{"compound": "Cs3KPo2O6", "space_group": "P-3m1", "method": "r2SCAN+rVV10", "electron density of states mass [m_e]": 2.2, "effective density of conduction states at 300 K [per cm³]": 8e+19, "distance to the next conduction band [eV]": 0.63, "hole mass [m_e]": 6.8, "hole density of states mass [m_e]": 9.5, "effective density of valence states at 300 K [per cm³]": 7.4e+20}